First-principles data

RhPt(10-10) surface [R-3m, no. 166], 4.7-Å-thick slab
functional: SevenNet-l3i5 (machine-learned potential)
E_surf: 1.47 J m⁻²

rhombohedral CsGeBr3 [R3m], Bi substituting for Ge, 1 in 7
functional: DFT-PBEsol
energy of substitution: 0.78 eV